Computed values

| Formula | Space group | Functional | Result |
|---|---|---|---|
| Ni5SbSe2 | I4/mmm | r2SCAN+rVV10 | heat of formation -0.3 eV atom⁻¹ |
| Cs2In7Sb | P-4m2 | r2SCAN+rVV10 | bulk modulus 31 GPa |
| Mg3ZnO4 | P-43m | r²SCAN | bulk modulus 131 GPa |
| ordered HgTe0.25Se0.75 | #121 | r2SCAN+rVV10 | heat of formation -0.2 eV atom⁻¹ |